DFT results

* löllingite-type ruthenium diarsenide: PBEsol bulk modulus K 170 GPa
* NiCuSe₂S₂ in P2/m: PBEsol ΔEf -0.22 eV/atom
* Pd₄Se in P4̄2₁c, under biaxial strain of +1% in the (001) plane, other dimensions fixed: LDA (VWN) average DOS within approximately ±0.2 eV of the Fermi level 0.494 states/eV per atom
* Ga₄AsP₃ in P4̄3m, +2.4% uniaxial strain parallel to [110]: PBE calculated bandgap energy 0.98 eV; vs expt.: GaP0.75As0.25 (alloy, F-43m): band gap = 2.12 eV (300 K, indirect, single-crystal epitaxial film, optical measurement)